formula & symmetry & method & result \\
\hline
Ba$_{2}$LiGe$_{3}$ & P6/mmm & r2SCAN & magnetic moment 0.0 Bohr magnetons per atom \\
zinc-blende boron antimonide & - & r2SCAN & K$_{0}$ 105 GPa \\